Compound  Symmetry  Case  Method  Remark  Result
KBiSeTe  R3m  -  vdW-DF3-opt2  doubtful: it includes the strain energy of another functional's geometry  E_form -0.7 eV atom⁻¹
BiO₆SbY₂  R3  -  SCAN  -  computed smallest direct gap 3.680 eV
CoK₂Te₂  Ibam  spins ferromagnetic  BLYP  -  near-Fermi-level density of states (DOS, window half-width ≈ 0.4 eV) 0.788 states/eV per atom; spin polarization near E_F -61.10 %; max. atomic spin moment m_s 2.072 Bohr magnetons
F₆LiSb  Fm-3m  -  GGA-PBEsol  -  bulk modulus B_0 33 GPa
BaBiHgNa  F-43m  +1% biaxial strain in the (111) plane  vdW-DF-C09  -  computed band gap 0.6 eV
BiGaSn  I4mm  +0.5% biaxial strain in the (100) plane  GGA-PBEsol  -  V/N 25 Å3/atom
GeInP  Cm  -  r²SCAN  -  near-Fermi-level density of states (DOS, window half-width ≈ 0.2 eV) 0.325 states/eV per atom
Ta2Nb2CN  P3m1  -  RPA@r²SCAN  -  E_form -0.8 eV atom⁻¹
VZrPt2S8  P3m1  at 0.5 GPa  rev-vdW-DF2  -  net spin moment 0.1 μB per atom
BiS₂Sb₅Te₇  Cm  -  r²SCAN+D3(BJ)  -  hole conductivity effective mass (directional harmonic mean) 0.282 m₀
CrFe₃  P-6m2  -  GGA-PBEsol  -  density 8.959 g/cm3; mean nearest-neighbour (NN) spacing 2.393 Å; unit cell dimension a 2.446 Å; lattice constant c 7.851 Å; shortest interatomic distance involving Fe 2.375 Å
Hf₂PdSi₄Ta  Pmm2  -  r²SCAN-L  -  near-Fermi-level density of states (DOS, window half-width ≈ 0.2 eV) 0.551 states/eV per atom
AuBr₆CuK₂  I4/mmm  -  r²SCAN  doubtful: the result may have an error that comes from the set-up or the analysis  589 nm reflectivity 21.02 %
NiAl3  Pmmm  -0.8% biaxial strain in the (001) plane  WC  -  near-Fermi-level density of states (DOS, window half-width ≈ 0.2 eV) 0.388 states/eV per atom; mean magnitude of the group velocity on the Fermi surface 7.827 10⁵ m/s
CrP₄V₃  Pm  +2% biaxial strain in the (001) plane  HSEsol  -  computed band gap 0.0 eV
Al₃GaInN₇Y₂  Cm  -  GW (G₀W₀@r²SCAN)  -  computed smallest direct gap 2.996 eV